In2GaSbN4 (Cm) by PET-OMat-S (machine-learned potential) -> formation enthalpy 0.16 eV per atom
CrNbO$_4$ (I4$_1$md, #109) by GGA-PBE -> formation enthalpy -2.40 eV per atom
ordered GaP$_{0.25}$As$_{0.75}$ (Pc, #7) by GGA-PBEsol -> formation enthalpy -0.33 eV per atom
3C-SiC (F-43m) by LDA -> formation enthalpy -0.28 eV per atom; vs measured: formation enthalpy -65.3 kJ/mol (β, cubic, 298 K)
ordered PbTi$_{0.5}$Zr$_{0.5}$O$_3$ (Pmm2, #25) by GGA-PBE -> formation enthalpy -2.38 eV per atom
BaAl$_2$SnO$_6$ (R32, #155) by SevenNet-0+D3(BJ) (machine-learned potential) -> formation enthalpy -2.45 eV per atom
Al$_3$P$_2$Sb (P3m1, #156) by PBE+D4 -> formation enthalpy -0.36 eV per atom
YBa$_2$NbO$_6$ (P4/mmm, #123) by GGA-PBEsol -> formation enthalpy -3.06 eV per atom
ZnGa$_2$S$_4$ (Fd-3m, #227) by PBEsol+D3 (remark: doubtful: it includes the strain energy of another functional's geometry) -> formation enthalpy -0.89 eV per atom
Co$_2$Pd (Cmcm, #63), magnetic ordering: ferromagnetic by r²SCAN+rVV10 (remark: doubtful: it includes the strain energy of another functional's geometry) -> formation enthalpy 0.07 eV per atom
ordered Hg$_{0.5}$Zn$_{0.5}$S$_{0.5}$Se$_{0.5}$ (P4/mmm, #123) by LDA -> formation enthalpy -0.26 eV per atom
FeCo$_2$S$_4$ (C2/m, #12) by GGA-PBE -> formation enthalpy -0.41 eV per atom
half-Heusler HfNiSi by r²SCAN -> formation enthalpy -0.86 eV per atom
SrCa$_6$Ge (P4/mmm, #123) by GGA-PBE (remark: doubtful: it includes the strain energy of another functional's geometry) -> formation enthalpy -0.07 eV per atom
FeCo$_2$Si$_6$ (P-3m1, #164) by GGA-PBEsol -> formation enthalpy -0.52 eV per atom
L10 CoPt (P4/mmm, #123) by GGA-PBE -> formation enthalpy -0.09 eV per atom